Q: What does DFT-HSE06 give for the (11-20) surface of Pb2TaRuO6 (space group R-3) (11.3 Å film)?
A: The electron affinity is 4.02 eV.

Q: What does DFT-HSE06 give for a neutral vacant S site in Sn₂CuSeS₃ (space group R-3m, rhombohedral) (28-atom cell)?
A: The density of states within about 0.4 eV of the Fermi level is 0.181 states/eV per atom.